DFT (r2SCAN) predicts that ordered FeTaTe0.5Se2.5 [Pm] (remark: not the ground state; doubtful: it includes the strain energy of another functional's geometry) has an energy of mixing from FeTaTe3 and FeTaSe3 in the P21/m structure of -0.292 meV/atom.